* HfZrN2 [P-6m2]: optB88-vdW density of states within about 0.4 eV of the Fermi energy 0.251 states/eV per atom
* TaNbSi2C4 [P3m1], (1,1) superlattice: WC density of states within about 0.4 eV of the Fermi energy 0.369 states/eV per atom